[DFT (r2SCAN)] monoclinic AlNbO4 in C2/m: bulk modulus B = 193 GPa
[r2SCAN+rVV10] BaGe2O5 in Cmce: bulk modulus B = 122 GPa
[DFT (r2SCAN)] orthorhombic Tm-Zr-Pb compound TmZr2Pb in Cmcm: bulk modulus B = 79 GPa
[DFT (r2SCAN)] NdIr2P2 in P4/nmm: bulk modulus B = 195 GPa
[DFT (r2SCAN)] MgMoN2 in P63/mmc: bulk modulus B = 264 GPa
[DFT (r2SCAN)] BaCu2Al3 in Cmcm: bulk modulus B = 75 GPa
[DFT (r2SCAN)] Dy6In2C in Fm-3m: bulk modulus B = 62 GPa
[DFT (r2SCAN)] rhombohedral sodium bismuth telluride (NaBiTe2) in R-3m: bulk modulus B = 30 GPa
[r2SCAN+rVV10] CaMgGeO4 in Pnma: bulk modulus B = 108 GPa
[r2SCAN+U] monoclinic Ge3Ni2O8 in C2/m: bulk modulus B = 169 GPa
[DFT (r2SCAN)] LaInO3 in P63cm: bulk modulus B = 140 GPa
[DFT (r2SCAN)] NbVInC in P63mc: bulk modulus B = 160 GPa